We ran MACE-MPA-0 (machine-learned potential) on h-MgO [P6_3/mmc] and found that its energy relative to the R-3m structure is -16.12 meV/atom.
We ran MACE-MPA-0 (machine-learned potential) on L12 Ni3Fe and found that its energy relative to the R-3m structure is -82.35 meV/atom.
We ran PBEsol on Cs2O [Pnnm] and found that its energy relative to the R-3m structure is 67.07 meV/atom.
When body-centered cubic Ag is calculated with revTPSS (remark: doubtful: it includes the strain energy of another functional's geometry), the energy relative to the R-3m structure is 31.28 meV/atom.
When ordered Sn0.5Ge0.5 [P6_3/mmc] is calculated with r²SCAN+rVV10 (remark: doubtful: it includes the strain energy of another functional's geometry), the energy relative to the R-3m structure is 122.8 meV/atom.
When ordered CdSe0.5Te0.5 [R3m] is calculated with SCAN (remark: doubtful: it includes the strain energy of another functional's geometry), the energy relative to the R-3m structure is -142.4 meV/atom.
When AuAg [Pm-3m] is calculated with PET-OMAD-S (machine-learned potential), the energy relative to the R-3m structure is 25.04 meV/atom.
When Mg3ZnO4 [P4/mmm] is calculated with TPSS (remark: doubtful: it includes the strain energy of another functional's geometry), the energy relative to the R-3m structure is -1.61 meV/atom.